| Formula | Space group | Functional | Remark | Average volume per atom [A^3/atom] |
|---|---|---|---|---|
| ScHf2Cu3 | P4/mmm | TM | doubtful: the cell isn't fully relaxed | 16.5 |
| NaSeO4 | P-1 | hybrid DFT (HSE06) | - | 14.6 |